r2SCAN+rVV10 run on InGa3Se3S (P3m1), +1.5% uniaxial strain along [1-100] finished: ΔE vs. the undeformed cell = 1.480 meV per atom, uniaxial stress σ (positive in tension) = 1.267 GPa
DFT-PBEsol run on tetragonal Ba₃HfSn₂O₉ (P4/mmm), on the lattice of Sr3HfSn2O9 finished: mean nearest-neighbor separation = 2.202 Å, ⟨dNN⟩ (Ba site, 12-fold coordination) = 2.881 Å
r2SCAN+rVV10 run on monoclinic Ge₂Sb₄SeTe₇ (Cm), -0.8% uniaxial strain along [010] finished: ΔE vs. the undeformed cell = 0.366 meV per atom, uniaxial stress σ (positive in tension) = -0.489 GPa
DFT (r2SCAN) run on hexagonal TaN (P6̄2m), -1.5% biaxial strain in the (10-10) plane finished: lattice parameter c = 2.869 Å, crystal density = 14.46 g/cm3, mean nearest-neighbor separation = 2.072 Å, d_min(Ta–first shell) = 2.029 Å, maximum first-shell bond length around tantalum = 2.157 Å, lattice strain Δd/d0 of the (101̄0) planes = 1.072 %; vs experiment: unstrained TaN (hexagonal, P-62m): density = 14.1 g/cm³ (directly measured, not X-ray density); unstrained TaN (ε, hexagonal, P-62m): a = 5.191, c = 2.906 Å
DFT-PBEsol run on trigonal ScAlN₂ (P3m1), at 5 GPa finished: a-axis lattice constant = 3.314 Å, lattice parameter c = 5.004 Å, crystal density = 3.488 g/cm3, mean nearest-neighbor separation = 1.924 Å
PET-OMat-S (machine-learned potential) run on orthorhombic Nb₂CN (Pmmn), -1% uniaxial strain along [001] finished: cell volume per atom = 11 Å³ per atom
DFT (r2SCAN) run on monoclinic LaScO₃ (C2/m), -1% biaxial strain in the (100) plane finished: hole eff. mass (directional harmonic avg.) = 1.677 mₑ, ΔE vs. the undeformed cell = 2.262 meV per atom, mean biaxial stress (tension positive) = -2.070 GPa
PET-OMAD-S+D3(BJ) (machine-learned potential) run on monoclinic ZrTiN₂O (Cc), -1% biaxial strain in the (001) plane finished: ΔE vs. the undeformed cell = 3.202 meV per atom, mean biaxial stress (tension positive) = -4.600 GPa
MS2 run on rhombohedral ZrTi₄Nb₃N₈ (R3m), at 20 GPa finished: DOS within ~0.4 eV of EF = 0.367 states/eV per atom
DFT-PBE run on orthorhombic Y₆V₆P₁₇ (Fmm2) finished: net magnetic moment μ = 0.0 μB per atom
DFT (LDA) run on ScInGa2O6 (P-3m1) finished: lowest q = 0 optical phonon frequency ν_opt (minus sign if imaginary) = 98.54 cm-1
DFT (LDA) run on 4H-SiC (P63mc), +0.75% biaxial strain in the (0001) plane finished: a-axis lattice constant = 3.089 Å, lattice parameter c = 10.02 Å, crystal density = 3.216 g/cm3, mean nearest-neighbor separation = 1.886 Å, d_min(C–first shell) = 1.883 Å, maximum first-shell bond length around carbon = 1.889 Å; vs experiment: unstrained SiC (4-layer polytype, P63mc): density = 3.2 g/cm³ (ceramic, sintered, mixed 4H/6H, powder with 1.69 wt% O); unstrained SiC (4H, P63mc): a = 3.073, c = 10.053 Å (300 K, X-ray diffraction)